Computed values

Nb4Ni3 (space group P6/mmm) (keeping the Nb4Au3 lattice) was studied in WC, where its average DOS within approximately ±0.2 eV of the Fermi level equals 1.333 states/eV per atom.

Within rVV10, InSbS2 (space group R3m) (biaxial ε∥ = -0.75%, (0001) plane) is found to have an average electron effective mass of 0.28 m0.

Within PBEsol, HfNb3Co8Cu4 (space group Pm-3m) is found to have a ΔEf of -0.09 eV atom⁻¹.

KIrS2 (space group R-3m) was studied in SCAN, where its ΔEf equals -0.91 eV atom⁻¹.